Calculated properties

Compound; Space group; Functional; Cell volume per atom [Å³ per atom]
Ba2RuTaO6; P4/mmm; MACE-MPA-0 (machine-learned potential); 14.0